{"compound": "Ru in place of Mo at the CSL interface of tetragonal MoSi₂(110) with β-Si₃N₄(0001)", "system": "minimum-energy site, areal solute density 1/0.53 nm⁻², commensurate 3:1 surface cells, θ = 29.9°, ε(Si₃N₄) = 3.1%, 2.8%", "method": "DFT (r2SCAN)", "remark": "an idealized interface, with no sites tried inside the Si3N4", "smallest Ru-Si spacing around the Ru solute [Å]": 2.43, "smallest Ru-Mo spacing around the Ru solute [Å]": 3.07, "smallest Ru-N spacing around the Ru solute [Å]": 3.33, "Q_Bader(Ru solute) [e]": -1.03, "Hirshfeld magnetic moment of the Ru solute [Bohr magnetons]": 0.00, "Ru solute Voronoi volume [Å3]": 13.2}